Calculated properties

## W (110), bare, reaction Hf(NMe2)4 → Hf(NMe2)3* + NMe2* (Hf(NMe2)4 = tetrakis(dimethylamido)hafnium) at a full inhibitor layer of benzaldehyde (bound by benzaldehyde → C7H5O* + ½ H2; 2.0 per nm²), 1.48 nm² of surface per supercell
optB88-vdW//r²SCAN+rVV10 results
remark: not checked against measurements; from a constrained structure, not a true saddle; the inhibitors move aside, over an unknown barrier
transition-state energy (relative to the separated reactants): 0.12 eV
activation barrier (from the adsorbed state): 1.07 eV
shift of the transition-state energy by the inhibitor (inhibited less uninhibited surface, each at its best site): 3.08 eV

## methylated a-SiO<sub>2</sub> representing SiOCH, with surface densities of 2.8 nm⁻² for Si-CH<sub>3</sub> and 1.4 nm⁻² for OH, reaction O-H* + Ru(EtCp)2 → O-Ru(EtCp)* + EtCpH (Ru(EtCp)2 = bis(ethylcyclopentadienyl)ruthenium) at a full inhibitor layer of butyltrihydroxysilane (bound by Si(nBu)(OH)3 → SiC4H11O3* + H*; 2.8 per nm²), 1.45 nm² of surface per supercell
HSE06-D3(BJ)//r²SCAN+rVV10 results
remark: not checked against measurements; a higher saddle may lie on the way; a lower path may exist; one patch of a glass that a learned potential made; the slab may have a lower form
transition-state energy (relative to the separated reactants): 3.54 eV
activation barrier (from the adsorbed state): 4.36 eV
shift of the transition-state energy by the inhibitor (inhibited less uninhibited surface, each at its best site): 2.30 eV

## a-Si<sub>3</sub>N<sub>4</sub> with 4.3 NH<sub>2</sub>/nm² and 4.3 NH/nm², reaction N-H* + Hf(NMe2)4 → N-Hf(NMe2)3* + HNMe2 (Hf(NMe2)4 = tetrakis(dimethylamido)hafnium) at a full inhibitor layer of methanesulfonic acid (bound by MeSO3H + NH2* → CH3SO3* + NH3; 3.4 per nm²), less one molecule per cell,, 1.16 nm² of surface per supercell
rev-vdW-DF2//r²SCAN+rVV10 results
remark: not checked against measurements; its edge-sharing tetrahedra may be unusually reactive; one patch of a glass that a learned potential made; the slab has a lower form
transition-state energy (relative to the separated reactants): 0.62 eV
activation barrier (from the adsorbed state): 1.45 eV
shift of the transition-state energy by the inhibitor (inhibited less uninhibited surface, each at its best site): 1.25 eV
reaction energy (from the separated reactants to the adsorbed products): 0.30 eV
reaction energy (from the separated reactants to the separated products): 0.12 eV

## bare Ru(0001), reaction Ru(tmm)(CO)3 → Ru(tmm)(CO)2* + CO* (Ru(tmm)(CO)3 = tricarbonyl(trimethylenemethane)ruthenium) at a full inhibitor layer of benzotriazole (bound by benzotriazole → C6H5N3*; 1.9 per nm²), less one molecule per cell,, 1.57 nm² cell
r²SCAN+rVV10 results
remark: not checked against measurements
transition-state energy (relative to the separated reactants): -3.84 eV
shift of the transition-state energy by the inhibitor (inhibited less uninhibited surface, each at its best site): 0.10 eV
reaction energy (from the separated reactants to the adsorbed products): -4.00 eV

## a-HfO<sub>2</sub> with a surface OH coverage of 6.7 per nm², reaction [C2H5S]* + HfCl4 → Cl* + [C2H5S]HfCl3 at a full inhibitor layer of ethanethiol (bound by EtSH + OH* → C2H5S* + H2O; 3.3 per nm²), 1.19 nm² of surface per supercell
HSE06-D3(BJ)//r²SCAN+rVV10 results
remark: not checked against measurements; from a constrained structure, not a true saddle; one patch of a glass that a learned potential made; the constraint may raise the top; the products lie above the transition state
transition-state energy (relative to the separated reactants): -0.75 eV

## amorphous Al2O3 with 7.2 OH per nm², reaction O-H* + Hf(NMe2)4 → O-Hf(NMe2)3* + HNMe2 (Hf(NMe2)4 = tetrakis(dimethylamido)hafnium) at a full inhibitor layer of acetic acid (bound by AcOH + OH* → C2H3O2* + H2O; 5.4 per nm²), less one molecule per cell,, 1.11 nm² cell
r²SCAN+rVV10 results
remark: not checked against measurements; from a constrained structure, not a true saddle; one patch of a glass that a learned potential made; the reference layer relaxed to a lower form; the slab has a lower form
transition-state energy (relative to the separated reactants): 1.14 eV
activation barrier (from the adsorbed state): 2.20 eV